Calculated properties

Task: estimate the RPBE ΔSCF on r²SCAN+rVV10 geometries result for an N atom (in NH2; bonded to 2 H, and to 2 Mo of the surface) of the adsorbed product of the step NH3 → NH2* + H* (NH3 dissociates at a bond to H) on 0.5 ML O(3-fold hollow)/Mo(110)-(2×1) (at a coverage of 0.89/nm²) (remark: the product may have lower forms).
Answer: N 1s binding energy (referenced to the Fermi level, calibrated to one measured line) 398.05 eV

Task: estimate the PBEsol ΔSCF on r²SCAN+rVV10 geometries result for an N atom (bonded to 2 C and Si, and to Hf of the surface) of intact adsorbed SiMe2(NMe2)2 on a-HfO₂ functionalized with OH at 6.7 groups/nm² (at a coverage of 0.84/nm²) (remark: its lab check passed, but had no case like this; one small patch, and a learned potential made the glass).
Answer: binding energy E_b of the nitrogen 1s level with respect to the vacuum level of the surface without adsorbates (calibrated to one measured line) 403.37 eV